Calculated properties

monoclinic hafnium oxide, P_O defect, O site with Hf coordination number 4 and average bond distance 2.20 Å, supercell moment 1 μB for charge +4, 0 μB for charge +3; HISS (remark: it has rearranged away from the named sites; one charge is never the lowest (negative U); an unsure charge correction); ΔQ (+4/+3): 2.57 amu^½ Å; maximum atomic displacement between charge states +4 and +3: 0.12 angstrom
Si (silicon), Rh_Si defect, net magnetization 1 μB (q = 0), 0 μB (q = -1); HISS; ΔQ (0/-1): 2.30 amu^½ Å; maximum atomic displacement between charge states 0 and -1: 0.14 angstrom
4H-silicon carbide, Os_Si defect, Si(k) site, total magnetization 2 μ_B (q = +2) and 1 μ_B (q = +1); HSE06; ΔQ (+2/+1): 0.53 amu^½ Å; maximum atomic displacement between charge states +2 and +1: 0.04 angstrom
β-silicon nitride, P_Si–Hᵢ pair, net magnetization 1 μB (q = +1), 0 μB (q = 0); r²SCAN (remark: it has rearranged away from the named sites; one charge is never the lowest (negative U)); ΔQ (+1/0): 1.85 amu^½ Å; maximum atomic displacement between charge states +1 and 0: 0.51 angstrom